First-principles data

According to ωB97M-V/SMD//B3LYP-D4, H3O⁺-mediated Zn–Se bond hydrolysis in Zn(OH)(H2O)2–SeH (ZnSe cluster model) in aqueous solution (hydrolytic pathway, 1 M etchant, 3 added explicit waters) (remark: this method missed its lab check; includes the metal's uptake of water; the metal may hold too few waters) has an electronic energy of the reactant complex relative to the isolated reactants of -125.8 kJ/mol, an Eel(TS) − ΣE_el(isolated reactants) for Zn–Se cleavage of -78.7 kJ/mol and an electronic energy of the product complex relative to the isolated reactants of -91.3 kJ/mol. At the ωB97M-V/SMD//B3LYP-D4 level, the cleavage of the Si-N bond in Si(OH)3-NHSiH3 (a Si3N4 model cluster) by aqueous F⁻ (plus 6 explicit H2O, etchant conc. 1 M, proceeding associatively) (remark: this method missed its lab check) shows an electronic energy of the reactant complex relative to the isolated reactants of -63.9 kJ/mol, an electronic energy ΔE of the first TS (formation of the silicon-fluorine bond) with the isolated reactants as zero of -41.9 kJ/mol, an electronic energy of the first intermediate (adduct) relative to the separated reactants of -52.0 kJ/mol, an Eel(TS2, H transfer) − Eel(separated reactants) of -16.5 kJ/mol, an E_elec rel. to isolated reactants (2nd intermediate, adduct) of -32.0 kJ/mol and a relative electronic energy of TS3 (H transfer, separated reactants set to zero) of -28.8 kJ/mol.